Calculated properties

CCSD(T)//ωB97X-D3(BJ) run on gas-phase ion-pair formation e⁻ + OsMe3 → OsMe2⁺ + CH3⁻ + e⁻ (remark: not checked against measurements) finished: thermodynamic threshold (T = 0 K) = 10.06 eV
r2SCAN meta-GGA run on amorphous In-Ga-Zn oxide (In:Ga:Zn = 1:3:6), O atom (neighbours Ga at 1.92 Å (which has 3 O), Zn at 1.95 Å (4 O), Zn at 2.09 Å (4 O), Zn at 2.11 Å (4 O); 2.79 Å from the defect) at an O vacancy (charge +1; the missing O was bonded to 1 In, 2 Ga and 1 Zn; nearest metals Ga at 1.7 Å, Zn at 2.2 Å, In at 2.6 Å, Ga at 2.8 Å and Ga at 3.1 Å) (remark: not checked against measurements; a learned potential made the glass; this form is never the stable one in HSE06) finished: ¹⁷O isotropic hyperfine coupling constant = -89.0 MHz, ¹⁷O hyperfine principal value (smallest in magnitude) = -78.0 MHz, principal ¹⁷O hyperfine coupling constant of intermediate magnitude = -78.0 MHz, ¹⁷O hyperfine principal value (largest in magnitude) = -112 MHz